First-principles data

crystal, symmetry, system, method, result
Hf4Ni7Ge6, Im-3m, at 2.5 GPa, r²SCAN, unit-cell edge length a 7.803 angstrom; crystal density 10.91 g/cm^3; average nearest-neighbor distance ⟨d_NN⟩ 2.505 angstrom; mean distance between the Ni site and its first-shell neighbors 2.633 angstrom
B2ClBr5, Pm, at 4 GPa, HSE06+D3, theoretical lowest direct band-gap energy E_dir 4.740 eV